{"compound": "V_Si with 3 H atoms added, near the interface of Si3N4 on Si(001)", "system": "1.2 Å into the Si from interface 1", "method": "TASK", "remark": "one site in one model; one charge is only metastable; a nearby site is lower; a lower state of another sort isn't counted; includes a wider rearrangement of the stack; its depth differs with its charge; the same calculation in HSE06 missed its lab check", "Et − Ev (+1/0), Si [eV]": -0.36}
{"compound": "H interstitial near the interfaces of a HfO2/SiO2/Si(001) gate stack", "system": "4.8 Å into the amorphous HfO2 from interface 2, the first interface of SiO2 with HfO2, bonded to 1 O at charge +1, bonded to 3 Hf at charge -1", "method": "DFT (r2SCAN)", "remark": "one site in one model; one charge is only metastable; the same calculation in HSE06 missed its lab check", "Et − Ev (+1/-1), Si [eV]": -0.09}
{"compound": "H interstitial near the Si4O5N2–Si(001) interface", "system": "0.0 Å into the amorphous Si4O5N2 from interface 1, bonded to 1 Si at charge +1, bonded to 1 Si at charge -1", "method": "TASK", "remark": "one site in one model; includes a wider rearrangement of the stack; its rebonding leaves an atom further out short of a bond; the same calculation in HSE06 missed its lab check", "Et − Ev (+1/0), Si [eV]": 0.01}
{"compound": "N_Si + H near the Si2N2O/Si(001) interface", "system": "3.9 Å into the Si from interface 1", "method": "DFT (r2SCAN)", "remark": "one site in one model; one charge is only metastable; an unsure charge correction; the same calculation in HSE06 missed its lab check", "Et − Ev (+2/+1), Si [eV]": -0.08}